We ran LAK on r2SCAN geometries on a Ga atom (bonded to 4 O; 3.21 Å from the defect) at an O vacancy (charge +2; the missing O was bonded to 1 In, 1 Ga and 2 Zn; nearest metals Ga at 2.4 Å, In at 2.5 Å, Zn at 2.5 Å, Zn at 2.8 Å and Ga at 3.2 Å) in amorphous InGaZnO4 of low density (5.53 g/cm³) (remark: such values missed their lab check; a learned potential made the glass) and found that its ⁷¹Ga QCC (C_Q) is 14.9 MHz.